Simulation summary

With PET-OMAD-S (machine-learned potential), we obtain for Cd2AsI (space group I-42d) a volume of 33.0 Å³ per atom.